DFT results

Al1 N1 Zn1 (P63/mmc, no. 194) was studied in r2SCAN meta-GGA, where its magnetic moment per atom equals 0.00 μB/atom. Co1 Mn1 P2 (Pmn21, no. 31) was studied in r2SCAN meta-GGA, where its magnetic moment per atom equals 0.00 μB/atom. Within r2SCAN+U, CoFeVO5 (Cmc21) is found to have a magnetic moment per atom of 0.00 μB/atom. Bi2 O7 W1 (C2, no. 5) was studied in r2SCAN+rVV10, where its magnetic moment per atom equals 0.00 μB/atom. Ba2 Ni1 O6 Se1 (P63mc, no. 186) was studied in r2SCAN+U, where its magnetic moment per atom equals 0.00 μB/atom. O6 Os2 Pb1 (P4/mmm, no. 123) was studied in HSE06 hybrid DFT, where its magnetic moment per atom equals 0.00 μB/atom. Ge5 Mn1 Ni2 Y2 (Ibam, no. 72) was studied in r2SCAN meta-GGA, where its magnetic moment per atom equals 0.00 μB/atom. Ir1 O6 Ti2 (P21/c, no. 14) was studied in SCAN, where its magnetic moment per atom equals 0.00 μB/atom. Mn1 Pd2 Zn3 (Pmmm, no. 47) was studied in r2SCAN meta-GGA, where its magnetic moment per atom equals 0.63 μB/atom. Within r2SCAN meta-GGA, Ba3 C4 Os2 (Cmmm, no. 65) is found to have a magnetic moment per atom of 0.00 μB/atom. Within r2SCAN meta-GGA, Ba3 N4 Zn3 (C2, no. 5) is found to have a magnetic moment per atom of 0.00 μB/atom. Co1 La2 Ni1 O6 (R-3, no. 148) was studied in r2SCAN meta-GGA, where its magnetic moment per atom equals 0.30 μB/atom. Cu2 Ho1 O4 (C2/c, no. 15) was studied in HSE06 hybrid DFT (remark: 4f moments left out), where its magnetic moment per atom equals 0.00 μB/atom. Within r2SCAN meta-GGA, O1 Zr3 (Imma, no. 74) is found to have a magnetic moment per atom of 0.00 μB/atom. Cu4 O5 (C2/c, no. 15) was studied in r2SCAN+U, where its magnetic moment per atom equals 0.00 μB/atom. Al2 B2 Fe1 (P4/mbm, no. 127) was studied in DFT (PBEsol), where its magnetic moment per atom equals 0.00 μB/atom. Within r2SCAN+U, Al1 Cu2 Fe1 O4 (R-3m, no. 166) is found to have a magnetic moment per atom of 0.00 μB/atom. Within r2SCAN+U+rVV10, Pb2TiO3 (P-3) is found to have a magnetic moment per atom of 0.00 μB/atom. Ge1 O6 W2 (I4/mmm, no. 139) was studied in r2SCAN meta-GGA, where its magnetic moment per atom equals 0.00 μB/atom. O6 Rh2 Sn1 Zn1 (P-3m1, no. 164) was studied in r2SCAN+rVV10, where its magnetic moment per atom equals 0.00 μB/atom. Hf1 Mo1 Ru1 (Cmmm, no. 65) was studied in r2SCAN meta-GGA, where its magnetic moment per atom equals 0.00 μB/atom. Within r2SCAN+rVV10, F7 La1 Ru1 (P2/c, no. 13) (remark: the magnetic order is undecided) is found to have a magnetic moment per atom of 0.00 μB/atom. Bi2 Mn1 S6 Sn1 (P21/c, no. 14) was studied in r2SCAN+rVV10, where its magnetic moment per atom equals 0.00 μB/atom. Within r2SCAN+rVV10, IrTa2O7 (P21/c) is found to have a magnetic moment per atom of 0.00 μB/atom.